## ordered Ta0.5Nb0.5Al3 (space group C2/m)
DFT-PBE results
electronic density of states near the Fermi level (within about 0.4 eV): 0.164 states/eV per atom

## (1 1 0)-oriented WGeSi surface (space group I4mm), 9.2 Å film
DFT-r2SCAN results
electronic density of states near the Fermi level (within about 0.2 eV): 0.513 states/eV per atom

## WMoIn2As2 (space group C2/m), (100) surface, 14.0 Å film
DFT-PBEsol results
mean distance to the closest neighbouring atom: 2.664 angstrom
film thickness (nucleus to nucleus): 15.12 angstrom
shortest interatomic distance d_min: 2.548 angstrom

## GaAlNP (space group P3m1)
PET-OMat-S+D3(BJ) (machine-learned potential) results
min. optical phonon freq. at Γ (imag. as negative): 108.6 cm-1

## (0 1 0)-oriented ordered Hf0.5Ti0.5Si surface (space group P21/m), 5.6 Å film
DFT-PBEsol results
WF: 3.80 eV

## titanium monosilicide (TiSi) (space group Cmmm), germanium-on-silicon substitution, 6.25% Ge
DFT-PBE results
unit-cell edge length a: 3.639 angstrom
unit-cell parameter b: 4.249 angstrom
cell parameter along the c axis: 3.808 angstrom
average distance from the dopant site to its 12 nearest neighbors: 2.795 angstrom
relative change in volume per atom: 0.845 %

## Sr2HfTiO6 (space group I4/m)
DFT-PBEsol results
mean atomic volume: 12.6 Å³ per atom

## antimony telluride (Sb2Te3) (space group R-3m), sheet, 3 layers
PET-OMat-S+D3(BJ) (machine-learned potential) results
energy of cleavage: 0.38 J m⁻²